Calculated properties

According to DFT (r2SCAN), Rh4CoNiZn6 (space group I4/mmm) has a ρ of 9.876 g/cm3, an avg. NN distance rNN of 2.545 angstrom, an a of 4.208 angstrom, a cell parameter along the c axis of 17.50 angstrom and an average distance from the Co site to its 8 nearest neighbors of 2.516 angstrom.

According to DFT (r2SCAN), Ba₂HgNRu (space group #123) has a C33 of 262.1 GPa, a C44 of 21.50 GPa, a Poisson's ratio νH in the Hill approximation of 0.293, a vL (polycrystal) of 3.644 km s⁻¹, a polycrystalline transverse sound velocity of 1.972 km s⁻¹ and a ΘD (elastic) of 221.7 K.

At the rVV10 level, C₆H₅BrN₂ (space group #2) (4 GPa) shows a V/N of 9.9 Å^3/atom.

According to vdW-DF-cx, CNbTi (space group #164) (P-3m1 ordering, 12% unlike pairs) has a DOS near EF (about ±0.4 eV) of 0.766 states/eV per atom.

At the hybrid DFT (HSE06) level, W3GaC2 (space group P63/mmc) (at 8 GPa) shows a theoretical band-gap energy of 0.00 eV.

According to PBEsol+U, AuF₆V (space group #148) (+3% uniaxial deformation along [0001], cell otherwise fixed) has a theoretical direct band gap of 0.953 eV.

According to hybrid DFT (HSE06), Cl₃CoIMn (space group #1) (remark: not the ground state) has a theoretical band-gap energy of 3.42 eV.

According to optB88-vdW, W2Mo2Se3Te5 (space group P3m1) (-4.5% biaxial strain in the (0001) plane) has a hole conductivity effective mass (directional harmonic mean) of 0.556 mₑ.

At the optB86b-vdW level, C22H14N2 (space group P21/c) shows an electron effective mass m* of 1.64 mₑ.

At the v2-sregTM level, ZrSnSe2Te2 (space group P-3m1) (+1.5% biaxial strain in the (0001) plane) shows a DOS near EF (about ±0.2 eV) of 0.239 states/eV per atom.

According to DFT (r2SCAN), filled skutterudite LaRu₄Sb₁₂ (uniaxial strain ε = -0.75% along [001]) has a V/N of 23.8 Å^3/atom.

At the MACE-MPA-0 (machine-learned potential) level, Co₄SnU (space group #216) shows a V/N of 14.2 Å^3/atom.